At the harmonic transition-state theory on RPBE//rev-vdW-DF2 level, Ir(acac)3* -> Ir(acac)2* + acac* on Ir(211), NH precoverage 5.5 per nm² (1.82 nm² cell, acac: acetylacetonate) (remark: the layer rearranges into a higher form than its reference, and a lower one may exist; the search may have missed a lower arrangement of the layer; DFT didn't follow the whole path; may be too fast, as any rise to the separated fragments isn't counted; the reactant is unbound in this method, so this means little) shows a log10 of the forward rate constant in s⁻¹ (200 °C) of -6.7, a log10 of the forward rate constant in s⁻¹ (300 °C) of -3.0 and a log10 of the forward rate constant in s⁻¹ (400 °C) of -0.4.